Computed values

PBEsol run on Sc2O3 (space group #167) finished: highest phonon frequency at q = 0 for the cell used in the calculation = 638.3 cm-1